Computed values

rev-vdW-DF2 gives subsurface interstitial N under the stepped Mo(321) surface (the most weakly bound atom of an adsorbed layer of 10.8 N atoms/nm² (6 per cell), with the others left on the surface, most stable site 2.15 to 4.3 Å deep) (remark: this method missed its lab check on pure metals; a whole plane shifted sideways, so it may depend on the slab's size) an energy relative to N on the surface of 1.19 eV.